DFT results

PBEsol on r²SCAN geometries gives Mo-site K in MoC (P6̄m2, No. 187) (rich limits set by the pure elements or spontaneous vacancies, ignoring other compounds) (remark: not checked against measurements) a solution energy of K under Mo-rich conditions, relative to bulk K of 10.18 eV and a solution energy of K under C-rich conditions, relative to bulk K of 9.73 eV.
r2SCAN predicts that Y on Ti's site in Ti2N (P42/mnm) (remark: not checked against measurements) has a solution energy of Y relative to bulk Y and bulk Ti of 2.02 eV.
RPBE on r²SCAN geometries predicts that Nb-site Sc in NbAl₃ (I4/mmm, No. 139) (rich limits set by the pure elements or spontaneous vacancies, ignoring other compounds) (remark: not checked against measurements) has a solution energy of Sc under Nb-rich conditions, relative to bulk Sc of 0.54 eV and a solution energy of Sc under Al-rich conditions, relative to bulk Sc of -1.13 eV.
r2SCAN predicts that interstitial Be in Ta (Im3̄m, No. 229) (remark: not checked against measurements) has a solution energy of Be relative to bulk Be of 2.47 eV.
r2SCAN gives Si-site Hf in TiSi₂ (Cmcm, No. 63) (the lowest of the inequivalent sites) (remark: not checked against measurements) a solution energy of Hf relative to bulk Hf and bulk Si of 0.96 eV.
PBEsol on r²SCAN geometries gives Ru-site Y in RuSi (Pm3̄m, No. 221) (remark: not checked against measurements; may not be converged with the cell's size) a solution energy of Y relative to bulk Y and bulk Ru of 3.57 eV.
PBE0-D3(BJ) on r²SCAN+rVV10 geometries gives one H2 molecule in a-Y₂Si₂O₇ (at one cell's lowest site, centred 2.5 Å from the nearest atom of the undisturbed glass, closest contact H to O 2.17 Å) (remark: not checked against measurements; a learned potential made the glass) a dissolution energy (referenced to the free gas, negative if favorable) of -0.22 eV.
PBEsol on r²SCAN geometries predicts that La_i in amorphous ZrB₂ (relaxed from the largest voids, mean over sites) (remark: not checked against measurements; a learned potential made the glass) has a solution energy relative to bulk La of 1.84 eV.
optB86b-vdW on r²SCAN geometries predicts that Ga on Ti's site in TiC (Fm-3m) (remark: not checked against measurements) has a solution energy of Ga relative to bulk Ga and bulk Ti of 5.65 eV.
PBEsol on r²SCAN geometries predicts that Zr_i in amorphous Ru₅₀Ti₅₀ (relaxed from the largest voids, mean over sites) (remark: not checked against measurements; a learned potential made the glass) has a solution energy relative to bulk Zr of 0.12 eV and a transition-state solution energy for the easiest hop, relative to bulk zirconium of 1.37 eV.
r2SCAN predicts that interstitial Cd in ZrSi₂ (Cmcm, No. 63) (remark: not checked against measurements; it pushes an atom of Si off its site) has a solution energy of Cd relative to bulk Cd of 3.81 eV.
RPBE on rescaled r²SCAN geometries gives interstitial F in Pd (Fm3̄m, No. 225) (most stable site, F next to 4 Pd, F taken from F2 gas) (remark: not checked against measurements; run without spin, though r2SCAN would give the crystal moments) a dissolution energy neglecting zero-point vibrations of 1.35 eV and a zero-point-corrected dissolution energy (zero-point term from r²SCAN) of 1.38 eV.